First-principles data

- C<sub>6</sub>H<sub>10</sub>N<sub>4</sub>O (P-1), external pressure of 1 GPa: r²SCAN+D3(BJ) calculated lowest direct band-gap energy E<sub>dir</sub> 4.255 eV
- GaAl<sub>3</sub>P<sub>4</sub>S<sub>12</sub>Se<sub>4</sub> (P1), biaxially strained by -0.5% in the (001) plane: r2SCAN meta-GGA mean atomic volume 23.6 Å^3/atom
- Ca<sub>3</sub>BaGe<sub>4</sub>O<sub>12</sub> (Pm), biaxially strained by -2.4% in the (100) plane: PET-OMat-S (machine-learned potential) mean atomic volume 10.9 Å^3/atom
- Hf<sub>6</sub>N<sub>6</sub>TeS<sub>2</sub> (P-31m): mBEEF mean atomic volume 14.7 Å^3/atom